1. TaPd2Cu (space group P4/mmm, tetragonal): DFT-LDA density of states within about 0.2 eV of the Fermi level 0.581 states/eV per atom, mean Fermi velocity 4.655 10⁵ m/s
2. InAl2NP2(100) (space group I-4m2, tetragonal), 9.4-Å-thick slab: HSE calculated band gap 1.24 eV
3. HfIr3B4 (space group P63/m, hexagonal), neutral B antisite on the Ir site, vs. pure elements, 32 atoms/cell: GGA-PBEsol formation energy 2.80 eV
4. FePt5 (space group C2/m, monoclinic), Ni atom occupying a Pt lattice site (site 2 of 3), site fraction 1/40: MACE-MPA-0 (machine-learned potential) substitution energy 0.04 eV
5. ZrGe2Si3N8 (space group Cc), neutral Si-on-Ge antisite (site 1 of 2), 28-atom cell: DD-r2SCANH calculated widest gap near the Fermi level 5.165 eV, calculated gap between filled and empty levels 5.165 eV
6. Se3S5 (space group P1, triclinic): rev-vdW-DF2 (remark: doubtful) hole mass (harmonic mean over directions) 0.913 m_e
7. YAl3C3 (space group P63/mmc), Zn substituting for Al (3-fold site), 1 in 24: r²SCAN substitution energy 2.51 eV
8. LaRuPd2Al4 (space group R-3m, rhombohedral), neutral N in an interstitial position, vs. pure elements, 32 atoms/cell: HSE (remark: doubtful: it includes the strain energy of another functional's geometry) formation energy -1.24 eV
9. Ba4CaAg(110) (space group P4/mmm, tetragonal), 5.8-Å-thick slab: r2SCAN+SOC work function 2.28 eV
10. NbSe2Cl2 (space group P-1), Ti substituting for Nb, 1 in 6: HSE06+D3(BJ) calculated widest gap near the Fermi level 1.477 eV, calculated gap between filled and empty levels 1.477 eV, net spin moment of the cell 1 μB, largest spin moment on one atom 0.509 μB
11. HfMn5O6 (space group P-6, hexagonal): HSE (remark: not the ground state) net magnetic moment 1.93 μB/atom
12. VCr2Rh5 (space group I4/mmm, tetragonal): PBEsol+DMFT calculated band gap 0.00 eV
13. Sc3Ru4In (space group C2/m, monoclinic): r²SCAN volume 16.3 Å³/atom
14. Sr2PdAg(110) (space group P4/mmm, tetragonal), 10.6-Å-thick slab: HISS calculated band gap 0.00 eV
15. NbCuSe2(11-20) (space group P63mc, hexagonal), 8.8-Å-thick slab: GGA-PBEsol work function 4.37 eV
16. SrLaRu2Si2 (space group P4mm, tetragonal), neutral Si-site vacancy (site 2 of 2), supercell size: 24 atoms: HSE03+SOC density of states within about 0.4 eV of the Fermi level 0.465 states/eV per atom
17. BiAs3Se6 (space group P21/m): HISS+SOC calculated smallest direct gap 1.180 eV
18. super-Cmcm InSb: GGA-PBEsol lattice constant a 6.022 Å, lattice constant b 6.235 Å, lattice constant c 17.28 Å, density 7.266 g/cm³, mean distance to the nearest neighbour 2.994 Å, shortest distance between two atoms 2.956 Å; vs expt.: InSb (F-43m): density = 5.77 g/cm³ (300 K)
19. ThAsS(100) (space group P4/nmm, tetragonal), 9.9-Å-thick slab: TM density of states within about 0.2 eV of the Fermi level 0.461 states/eV per atom
20. IrRh2Ni2Al5 (space group R3m), Si substituting for Al (next to 1 Ir, 1 Ni and 6 Rh), 20% Si: GGA-PBEsol density of states within about 0.4 eV of the Fermi level 0.356 states/eV per atom
21. LaI2 (space group Cm): HSE06+D3(BJ) density of states within about 0.4 eV of the Fermi level 0.774 states/eV per atom
22. Ca2PF(010) (space group Pmmn, orthorhombic), 6.4-Å-thick slab: r²SCAN work function 2.48 eV
23. BaSrSi (space group Pnma, orthorhombic): PET-OMat-S+D3(BJ) (machine-learned potential) (remark: without LO-TO splitting) highest zone-center phonon frequency 219 cm-1
24. ScWN3(010) (space group P21/m, monoclinic), 5.2-Å-thick slab: optB88-vdW ionization energy 4.30 eV
25. Ni5Ge(110) (space group Cmme, orthorhombic), 8.1-Å-thick slab: HSE density of states within about 0.2 eV of the Fermi level 0.264 states/eV per atom, spin polarisation near the Fermi level -0.28 %, largest spin moment on one atom 0.961 μB
26. Cd2OSe(100) (space group Pnma, orthorhombic), 15.0-Å-thick slab: HSE calculated band gap 0.82 eV
27. Mg2CdHgTe4 (space group P3m1, trigonal): HISS mean electron effective mass 0.13 m_e
28. Cu2Al (space group P-3m1, trigonal): HISS calculated band gap 0.00 eV
29. Y2AgSe(001) (space group Cmcm, orthorhombic), 6.2-Å-thick slab: GGA-PBEsol work function 3.11 eV
30. BaPdSbO6 (space group P312, trigonal): GGA-PBEsol calculated band gap 0.00 eV
31. Cs2OsCl5Br(100) (space group I4mm, tetragonal), 14.6-Å-thick slab: HSE12s ionization energy 6.51 eV
32. Cu3Au-type TiPt3, Li atom occupying a Pt lattice site, site fraction 1/24: r2SCAN+rVV10 density of states within about 0.4 eV of the Fermi level 0.740 states/eV per atom